First-principles data

Compound & Symmetry & Case & Functional & Remark & Result \\
\hline
p(2×2) asymmetric-dimer phase of bare Si(100) & - & band of the antisymmetric C-H stretch of CH3 bonded to N (mixed with the antisymmetric C-H stretch of CH3 bonded to C; the higher in wavenumber of 2 such; 6 modes per cell) at the reacting site after the step Hf(NEtMe)4 → Hf(NEtMe)3* + NEtMe*, 1.2 nm² supercell & r²SCAN+rVV10 & the product may have lower forms & mean harmonic wavenumber weighted by IR intensity 3067 1/cm; anharmonic frequency (Morse estimate) 2936 1/cm; ω_harm (D in place of H) 2268 1/cm \\
hydroxylated m-HfO2(-111) with 2.3 terminal and 2.3 bridging OH groups per nm² & - & band of the bend of OH bonded to two Hf (mixed with the skeletal bend at OH bonded to two Hf; symmetric Hf-O stretch of OH bonded to two Hf; the 5th highest in wavenumber of 5 such; 2 modes per cell) at the reacting site after the step O-H* + HfCl4 → O-HfCl3* + HCl, 1.3 nm² supercell & GGA-PBEsol & such values missed their lab check in r2SCAN+rVV10; the product may have lower forms; less sure, as it couples to atoms that were held & mean harmonic wavenumber weighted by IR intensity 482 1/cm \\
α-cristobalite SiO2(101) slab bearing 4.9 single silanols (≡Si-OH) per square nanometer of surface & - & band of the Si-O stretch of OH bonded to Si (mixed with the bend of OH bonded to Si; motion of the slab's own bonds; 5 modes per cell) at the reacting site before the step O-H* + Hf(OMe)4 → O-Hf(OMe)3* + MeOH, 1.6 nm² supercell & GGA-PBEsol & such values missed their lab check in r2SCAN+rVV10 & mean harmonic wavenumber weighted by IR intensity 904 1/cm \\
(0001) surface of β-Si3N4 bearing 6.0 NH2 and 6.0 NH per square nanometer & - & band of the antisymmetric deformation of CH3 bonded to Si (4 modes per cell) at the reacting site after the step N-H* + SiMe3Cl → N-SiMe2Cl* + CH4, 1.5 nm² supercell & HSE06-D3(BJ) & such values missed their lab check in r2SCAN+rVV10; the product may have lower forms & mean harmonic wavenumber weighted by IR intensity 1449 1/cm \\
Al2O3 (amorphous, surface OH: 7.2 nm⁻²) & - & band of the Al-O stretch of OH bonded to Al (the highest in wavenumber of 3 such; one mode per cell), 1.1 nm² supercell & r²SCAN+rVV10 & such values missed their lab check in r2SCAN+rVV10; one small patch, and a learned potential made the glass & harmonic vibrational wavenumber ν̃ 823 1/cm \\
wurtzite GaN & P6_3mc & N self-interstitial (N_{i}), charge 0, Cs symmetry, local vibrational mode: the 4th highest of 4, in a phonon gap & r2SCAN meta-GGA & its lab check passed, but had no case like this & ω_harm 358 1/cm; localised-mode wavenumber in the harmonic approximation for ¹⁵N rather than ¹⁴N on the defect's N site 355 1/cm \\
3C-SiC & - & H interstitial (H_{i}), 3C polytype, charge -1, Td symmetry, local vibrational mode: the only one, 3-fold degenerate & RPBE at r²SCAN's lattice & - & ω_harm 1412 1/cm \\
hafnon (HfSiO4) & - & pair made of a Si-on-Hf antisite defect and the H interstitial (Si_{Hf}–H_{i}), charge +1, C1 symmetry, local vibrational mode: the 3rd highest of 3, a bend or wag of H across its bond to O, in a phonon gap & HSE06 at r²SCAN's lattice & its lab check passed, but had no case like this & ω_harm 753 1/cm \\
clean Si0.25Ge0.75(001)-2×1 & - & band of the antisymmetric deformation of SiH3 bonded to Si (2 modes per cell) at the reacting site after the step SiH4(g) → SiH3* + H* (at the two atoms of one dimer (bare Si and bare Si)), 2.5 nm² supercell & r²SCAN+rVV10 & the product may have lower forms & mean harmonic wavenumber weighted by IR intensity 934 1/cm; ω_harm (D in place of H) 669 1/cm \\
(10-10) face of AlN whose topmost Al atoms each carry one NH2 and whose topmost N atoms each carry one H & - & band of the wag of CH2 bonded to C and N (2 modes per cell) at the reacting site after the step N-H* + Hf(NEtMe)4 → N-Hf(NEtMe)3* + HNEtMe, 0.9 nm² supercell & r²SCAN+rVV10 & noisy force constants; the product may have lower forms & mean harmonic wavenumber weighted by IR intensity 1359 1/cm \\
otherwise H-covered Ge(110) & - & band of the Ge-S stretch of SH bonded to Ge (one mode per cell) at the reacting site after the step H2S(g) → SH* + H* (at two bonded surface atoms (bare Ge and bare Ge)), 1.4 nm² cell & r²SCAN+rVV10 & the product may have lower forms & harmonic vibrational wavenumber ν̃ 366 1/cm; ω_harm (D in place of H) 361 1/cm \\
zinc-blende AlAs & - & pair made of a vacancy on the As sublattice and the H interstitial (V_{As}–H_{i}), charge -2, Cs symmetry, local vibrational mode: the highest of 4, mainly a stretch of Al-H & PBEsol at r²SCAN's lattice & rough, as the stretch pulls hard on its neighbours & harmonic vibrational frequency (64-site supercell, single k-point) 1804 1/cm \\